PBE+D3(BJ) gives SnSrCa2F8 (space group P4mm) a mean electron mass of 1.30 electron masses. DFT-LDA predicts that a sheet of Sb2O2ClBr (+1.2% uniaxial strain in its plane, at right angles to a shortest lattice vector) has a mean electron mass of 0.25 electron masses. GGA-PBEsol predicts that InPO4 (indium phosphate) (space group P3_121) (+4.5% shear deformation between [1-100] and [11-20]) has a mean electron mass of 0.48 electron masses. vdW-DF-cx gives ZrHfPb2O6 (space group P4/mmm) (remark: doubtful) a mean electron mass of 0.27 electron masses.